DFT results

(102) Bi2 Br1 O4 Tb1 surface [P4/mmm], O-terminated, with O and Bi beneath, from the bulk band edges by r2SCAN (remark: 4f levels left out) -> electron affinity χ 4.17 eV
MgAl4O7 [C2/c], (100) surface, ending in O over Al, from the bulk band edges by HSE06 -> electron affinity χ 2.57 eV
(010) In1 S1 surface [Pnnm], S-terminated, with In beneath, from the bulk band edges by r2SCAN -> electron affinity χ 5.01 eV
(0001) F6 Ir1 Zn1 surface [R-3], Zn-terminated, with 3 F beneath, from the bulk band edges by HSE06 -> electron affinity χ 7.73 eV
(010) Ba3 O1 Sb4 surface [P21/c], BaSb-terminated, with 2 Sb beneath, from the bulk band edges by r²SCAN+rVV10 -> electron affinity χ 2.85 eV
(0001) rhombohedral K2Sn2O3 surface [R-3m], terminated by a half layer of K, with Sn beneath, from the bulk band edges by r2SCAN -> electron affinity χ 1.21 eV
Na3Th(PO4)(P2O7) [P-1], (010) surface, ending in O over half a plane of Na and O, from the bulk band edges by HSE06 -> electron affinity χ 0.85 eV
InVO4 [Cmcm], (011) surface, ending in 2 O over 2 O and V, from the bulk band edges by HSE06 -> electron affinity χ 4.40 eV
Tl6TeO6 [R-3], (11-20) surface, ending in Tl over O, from the bulk band edges by r2SCAN -> electron affinity χ 2.68 eV
(100) melilite-type Ba2MgGe2O7 surface, O-terminated, with Ba beneath, from the bulk band edges by r2SCAN -> electron affinity χ 2.65 eV
(101) Ba2 N2 Zn1 surface [I4/mmm], Ba-terminated, with N beneath, from the bulk band edges by r2SCAN (remark: The ionisation energy lies outside the usual range, so it may be wrong) -> electron affinity χ 0.93 eV
(100) Ga1 O4 V1 surface [I-4], O-terminated, with O and GaV beneath, from the bulk band edges by HSE06 -> electron affinity χ 4.79 eV
(100) Ge1 N2 Zn1 surface [P21/c], Zn-terminated, with N beneath, from the bulk band edges by r2SCAN -> electron affinity χ 3.51 eV
(010) Cs1 F4 Sb1 surface [Pbam], terminated by 2 F, with a half layer of Sb and 2 F beneath, from the bulk band edges by r2SCAN -> electron affinity χ 2.15 eV
(210) Co1 S1 Sb1 surface [P213], Co-terminated, with Sb2S2 beneath, from the bulk band edges by r2SCAN -> electron affinity χ 4.33 eV
(10-14) As2 Ca1 Ga2 surface [R-3m], Ga-terminated, with CaAs2 beneath, from the bulk band edges by HSE06 -> electron affinity χ 2.80 eV
(001) Bi3 O2 Se3 surface [I4/mmm], Se-terminated, with Bi beneath, from the bulk band edges by r²SCAN+rVV10 -> electron affinity χ 4.48 eV
Ca5TeSe4 [I4/m], (110) surface, ending in CaTe over CaSe, from the bulk band edges by HSE06 -> electron affinity χ 2.85 eV
(110) Ni1 O6 P2 surface [C2/c], Ni-terminated, with a half layer of Ni and O beneath, from the bulk band edges by HSE06 -> electron affinity χ 2.29 eV
(10-11) Sb1 Te2 Tl1 surface [R-3m], terminated by a half layer of Tl, with Te beneath, from the bulk band edges by r²SCAN+rVV10 -> electron affinity χ 4.09 eV
CuCr2O4 [I41/amd], (110) surface, ending in Cu over 2 O, from the bulk band edges by r2SCAN -> electron affinity χ 4.45 eV
W3TeO12 [P1], (100) surface, ending in 2 O over O and 2 W, from the bulk band edges by HSE06 -> electron affinity χ 6.68 eV
(110) alpha-NiMoO4 surface, terminated by a half layer of O, with Mo beneath, from the bulk band edges by r²SCAN+U -> electron affinity χ 4.85 eV
(102) F1 P1 Sr1 Zn1 surface [P4/nmm], ZnF-terminated, with SrP beneath, from the bulk band edges by HSE06 -> electron affinity χ 2.32 eV
(001) F4 Zr1 surface [P21/c], F-terminated, with F and Zr beneath, from the bulk band edges by r2SCAN -> electron affinity χ 5.27 eV
(10-11) phenacite-type Li2MoO4 surface, O-terminated, with Li, Mo, O, Li (out of LiO) and 2 O beneath, from the bulk band edges by HSE06 -> electron affinity χ 3.21 eV
(010) O6 Rh1 Sb1 Sr2 surface [P21/c], terminated by 2 O, with Sr beneath, from the bulk band edges by r2SCAN -> electron affinity χ 4.31 eV
(001) Au2 F8 Mg1 surface [C2/m], AuF4-terminated, with Mg beneath, from the bulk band edges by r²SCAN+rVV10 -> electron affinity χ 6.18 eV
K3GaTe3 [P21/c], (010) surface, ending in KTe over KTe and K, from the bulk band edges by HSE06 -> electron affinity χ 2.48 eV
(010) Ag2 Cd1 Ga2 S8 Zn3 surface [P1], CdZnS2-terminated, with GaS beneath, from the bulk band edges by r2SCAN -> electron affinity χ 4.20 eV
(001) perovskite DyFeO3 surface, terminated by 2 O, with O beneath, from the bulk band edges by HSE06 (remark: 4f levels left out) -> electron affinity χ 2.91 eV
(11-20) Al1 In3 O6 surface [R-3], terminated by a half layer of O, with O and 2 In beneath, from the bulk band edges by r2SCAN -> electron affinity χ 4.50 eV